Formula; Symmetry; System; Functional; Remark; Result
VWS4; No. 187; bromine substituting for sulfur (next to 3 V), 25% Br-doped; r2SCAN+rVV10; doubtful; average DOS within approximately ±0.4 eV of the Fermi level 0.090 states/eV per atom
rhombohedral nickel carbide; -; -; r2SCAN; -; average DOS within approximately ±0.4 eV of the Fermi level 0.553 states/eV per atom
WTi3Si8; No. 6; tin substituting for silicon (next to 4 Si and 4 Ti), 1 of 32 replaced; RPBE; -; average DOS within approximately ±0.4 eV of the Fermi level 0.416 states/eV per atom
WNbSe4; No. 59; neutral interstitial lithium atom, 24-atom supercell; PBE+D3(BJ); doubtful; average DOS within approximately ±0.4 eV of the Fermi level 0.377 states/eV per atom
SnFe3; No. 225; indium substituting for tin, 1 of 8 replaced; LDA; -; "average DOS within approximately ±0.4 eV of the Fermi level 0.942 states/eV per atom; spin polarization near the Fermi level -32.64 %; total magnetization of the cell 47.48 μB; max. atomic spin moment ms 2.481 μB"
TiZr2HfSi4; No. 6; manganese substituting for zirconium (site 1 of 2), 1 of 8 replaced; r2SCAN; -; "average DOS within approximately ±0.4 eV of the Fermi level 0.343 states/eV per atom; spin polarization near the Fermi level 8.15 %; total magnetization of the cell 3.279 μB; max. atomic spin moment ms 3.469 μB"
In3AsSb2; P3m1; Pb substituting for In (next to 3 As and 1 Sb), 8.33% Pb; PBEsol; -; average DOS within approximately ±0.4 eV of the Fermi level 0.126 states/eV per atom
Pt4Ir; No. 87; gallium substituting for platinum, 25% Ga-doped; rev-vdW-DF2; -; average DOS within approximately ±0.4 eV of the Fermi level 0.966 states/eV per atom
ZrHfCN; No. 160; bismuth substituting for zirconium, 25% Bi-doped; PBE; -; average DOS within approximately ±0.4 eV of the Fermi level 0.209 states/eV per atom
ScZr3B2C4; No. 38; -; r2SCAN; -; "average DOS within approximately ±0.4 eV of the Fermi level 0.255 states/eV per atom; energy relative to the composition-weighted average of Sc2BC2 and Zr2BC2 in their I4/mmm forms -22.17 meV atom⁻¹"
ε-FeSi-type nickel monosilicide; -; -; PBE; -; average DOS within approximately ±0.4 eV of the Fermi level 0.389 states/eV per atom
Zn2AlMg5; No. 38; -; PBE; -; "average DOS within approximately ±0.4 eV of the Fermi level 0.366 states/eV per atom; frequency of the highest optical mode at Γ in the computed cell 294.2 1/cm"
ordered Zr0.5Ti0.5Si2; No. 38; -; PBE; -; average DOS within approximately ±0.4 eV of the Fermi level 0.286 states/eV per atom
W3NbS8; No. 25; neutral sulfur-site vacancy (site 3 of 4), 24-atom supercell; r2SCAN+D3(BJ)-ATM+SOC; -; average DOS within approximately ±0.4 eV of the Fermi level 0.201 states/eV per atom
Cd5TiY3Si6; No. 157; -; PBEsol; -; "average DOS within approximately ±0.4 eV of the Fermi level 0.339 states/eV per atom; energy relative to the composition-weighted average of YTi2Si2 and YCd2Si2 in their P-3m1 forms -22.14 meV atom⁻¹"
Ga4In2PSb5; No. 6; tellurium substituting for antimony (site 2 of 5), 1 of 10 replaced; PBE; -; average DOS within approximately ±0.4 eV of the Fermi level 0.126 states/eV per atom
CrMo2TaN4; No. 156; neutral tantalum antisite on the chromium site, 32-atom supercell; AM05; doubtful: a missing or small moment may come from starting with too little spin, or none; average DOS within approximately ±0.4 eV of the Fermi level 0.366 states/eV per atom
Hf2ZrTiN4; C2/m; neutral Ti vacancy, 32-atom cell; PBEsol; doubtful: it relaxed to a cell whose proportions differ from the given one's by over 8%; average DOS within approximately ±0.4 eV of the Fermi level 0.299 states/eV per atom
ordered Si0.5Sn0.25Ge0.25; No. 123; -; PBE; -; average DOS within approximately ±0.4 eV of the Fermi level 0.582 states/eV per atom
WTaN2; No. 174; -; rVV10; doubtful: the average over energy may be far from the value at the Fermi level itself, and can even change the other way; average DOS within approximately ±0.4 eV of the Fermi level 0.449 states/eV per atom
TaMoS2Se2; No. 156; neutral selenium-site vacancy (next to 3 Ta), 24-atom supercell; WC; -; average DOS within approximately ±0.4 eV of the Fermi level 0.227 states/eV per atom
Si3CGe2; Cm; B substituting for Si (site 2 of 6), 1 in 18; r2SCAN+D3(BJ)-ATM; -; average DOS within approximately ±0.4 eV of the Fermi level 0.063 states/eV per atom
SnAlZr6; No. 200; -; PBEsol; -; average DOS within approximately ±0.4 eV of the Fermi level 1.192 states/eV per atom
Mo3TaN4; No. 187; niobium substituting for tantalum, 1 of 4 replaced; PBEsol; -; average DOS within approximately ±0.4 eV of the Fermi level 0.340 states/eV per atom